CaCs2MgP2 (space group P-4m2, tetragonal) by PET-MAD-S 1.6 (machine-learned potential) -> bulk elastic modulus 24 GPa
Al6P5As (space group C222), at 3 GPa by DFT-PBEsol -> volume 20 Å³ per atom
CaPd2Sn (space group R-3m, rhombohedral), +4.5% strain along [1-100], no Poisson relaxation by DFT-HSE06 -> wavenumber of the lowest-lying optical phonon at the Brillouin zone centre (negative if imaginary) 79.26 1/cm
H4Li2Mg (space group I4/mmm, tetragonal) by DFT-HSE06 (remark: doubtful: it includes the strain energy of another functional's geometry) -> E_form -0.2 eV per atom
InIr2Pb (space group P4/mmm, tetragonal) by MS2 (remark: doubtful: it includes the strain energy of another functional's geometry) -> E_form 0.2 eV per atom
As2Ca4ClI (space group R-3m, rhombohedral) by DFT-HSE06 -> electron band mass 0.44 mₑ
Al4Ta (space group I4/m, tetragonal) by DFT-r2SCAN -> volume 16 Å³ per atom
LaPd2Si (space group R-3m, rhombohedral) by DFT-HSE06 -> wavenumber of the lowest-lying optical phonon at the Brillouin zone centre (negative if imaginary) 80.54 1/cm
GeSiTa (space group C2/c, monoclinic) by r2SCAN+SOC -> volume 15 Å³ per atom
PtS2SeSnTe (space group C2/m, monoclinic), -1.2% axial strain in the [010] direction by N12-SX -> theoretical lowest direct bandgap 1.487 eV
Au3In2GaO6 (space group C2/m) by DFT-r2SCAN -> E_form -1.2 eV per atom
Cd2Se4TeZn3 (space group Imm2, orthorhombic) by PET-MAD-S 1.6+D3(BJ) (machine-learned potential) -> wavenumber of the lowest-lying optical phonon at the Brillouin zone centre (negative if imaginary) 31.60 1/cm
Pt2GeO6 (space group C2/m) by mBEEF (remark: doubtful: it includes the strain energy of another functional's geometry) -> E_form -1.0 eV per atom
LaNiPtSn (space group R3m, rhombohedral) by r2SCAN+rVV10 -> E_form -0.7 eV per atom
PtS6VZr (space group P3m1, trigonal), same cell size and shape as HfZrPtS6 by DFT-PBEsol -> D(E) averaged from about 0.2 eV below to about 0.2 eV above E_F 0.392 states/eV per atom, electron spin polarization in an energy window around E_F 77.63 %, highest spin magnetic moment among all atomic sites 1.660 μB
CuGaIrPd (space group F-43m, cubic) by SOGGA -> single-crystal elastic constant C44 123.2 GPa, ν_VRH 0.349, polycrystalline P-wave velocity 4.934 km s⁻¹, shear sound speed (polycrystalline) 2.374 km s⁻¹, θ_D from the mean sound velocity 336.3 K
LaGaSe2 (space group Pmn21) by DFT-HSE06 -> wavenumber of the lowest-lying optical phonon at the Brillouin zone centre (negative if imaginary) 50.62 1/cm
MgRhZn (space group Imma, orthorhombic) by WC -> E_form -0.4 eV per atom
ZnGaPO (space group Pca21) by DFT-r2SCAN -> mean clamped-ion dielectric constant 7.202, n_avg (long-wavelength limit, mean over directions) 2.684
LiNbIrTl (space group F-43m) by PET-OMat-S (machine-learned potential) (remark: without LO-TO splitting) -> maximum zone-center phonon frequency (no LO-TO splitting) 366 1/cm
LaRu (space group Pm-3m, cubic) by DFT-HSE06 -> D(E) averaged from about 0.2 eV below to about 0.2 eV above E_F 0.535 states/eV per atom, Voigt–Reuss–Hill shear modulus 32.71 GPa, Hill-averaged Young's modulus 88.33 GPa, single-crystal elastic constant C11 165.5 GPa, single-crystal elastic constant C12 64.50 GPa, single-crystal elastic constant C44 24.29 GPa
S3Se3Sn2V (space group P3m1, trigonal), P = 1 GPa by r2SCAN+rVV10 -> D(E) averaged from about 0.2 eV below to about 0.2 eV above E_F 0.254 states/eV per atom, electron spin polarization in an energy window around E_F 75.28 %, highest spin magnetic moment among all atomic sites 1.424 μB
HfK2PbTe4 (space group P2/m, monoclinic) by DFT-PBEsol -> E_form -0.8 eV per atom
K2O8PbSe2 (space group R-3m, rhombohedral) by DFT-PBEsol -> theoretical lowest direct bandgap 3.904 eV
LaO3Y (space group R-3, rhombohedral) by DFT-r2SCAN (remark: without LO-TO splitting) -> maximum zone-center phonon frequency (no LO-TO splitting) 554 1/cm
PtAg2Cu (space group Cmmm) by DFT-HSE06 -> shear sound speed (polycrystalline) 1.853 km s⁻¹, θ_D from the mean sound velocity 248.2 K
MgPtV6 (space group Pm-3, cubic) by MS-PBEl -> E_form -0.1 eV per atom
AgBS2 (space group I-42d, tetragonal) by DFT-r2SCAN -> Voigt–Reuss–Hill shear modulus 24.88 GPa, Hill-averaged Young's modulus 68.88 GPa, single-crystal elastic constant C11 151.5 GPa, single-crystal elastic constant C12 81.47 GPa, single-crystal elastic constant C13 82.66 GPa, single-crystal elastic constant C33 110.5 GPa
BPd2 (space group C2/m, monoclinic) by DFT-r2SCAN -> E_form -0.2 eV per atom
As2La3Sb (space group P-3m1, trigonal) by SCAN -> volume 31 Å³ per atom
CuHf2Pd (space group P4/mmm, tetragonal) by DFT-HSE06 -> theoretical electronic band gap 0.0 eV
HgIn2SeTe3 (space group P1) by PET-OMat-S (machine-learned potential) -> Voigt–Reuss–Hill shear modulus 11.97 GPa, Hill-averaged Young's modulus 30.27 GPa, ν_VRH 0.264, polycrystalline P-wave velocity 2.513 km s⁻¹, shear sound speed (polycrystalline) 1.423 km s⁻¹, θ_D from the mean sound velocity 143.0 K